Computed values

An O atom (in C10H14IrO4; bonded to C; accepting 2 H bonds from O) of the adsorbed product of the step O-H* + Ir(acac)3 → O-Ir(acac)2* + Hacac on hydroxylated α-Al2O3(0001) surface with 15.3 bridging OH groups per nm² (coverage 0.73 per nm²) was studied in r2SCAN ΔSCF on r2SCAN+rVV10 geometries (remark: not checked against measurements; the product may have lower forms), where its core-level O 1s binding-energy shift (relative to O bonded to C and Ir in gaseous Ir(acac)3) equals -2.52 eV and its initial-state part of the O 1s shift (relative to O bonded to C and Ir in gaseous Ir(acac)3) equals -2.01 eV.
Within HSE06 ΔSCF on r2SCAN+rVV10 geometries, an O atom (in OH; bonded to H, and to As of the surface; donating an H bond to O) of reacted H2O2 (split into OH (on As) and OH (on Ga)) on clean In0.5Ga0.5As(110) surface (coverage 0.69 per nm²) (remark: not checked against measurements; the alloy is an ordered stand-in; other products may be lower) is found to have an O 1s core-electron binding energy shift (ΔCEBE) from the O with bonded neighbours H and O in H2O2 vapour of -5.35 eV.
Be_Ga–Zr_Ga in monoclinic Ga2O3 (charge 0, on the Ga site with 4 O at 1.84 to 1.87 Å and the Ga site with 6 O at 1.94 to 2.08 Å, atom: O with 1 Be at 1.74 Å, 1 Ga at 1.97 Å and 1 Zr at 1.97 Å, 1.7 Å from the defect) was studied in PBEsol ΔSCF on r2SCAN geometries (remark: such values missed their lab check), where its O 1s core-level shift relative to the same site in the perfect crystal equals -0.28 eV and its ΔEB(O 1s) relative to the perfect-crystal O site average equals -0.50 eV.
An O atom (bonded to H and C) of intact adsorbed HCOOH on clean GaAs(110) surface (coverage 0.74 per nm²) was studied in PBEsol ΔSCF on r2SCAN+rVV10 geometries (remark: not checked against measurements; less sure, as electrons probably drifted into a level that the hole pulls down), where its O 1s binding energy shift relative to O bonded to H and C in gas-phase HCOOH equals -1.77 eV.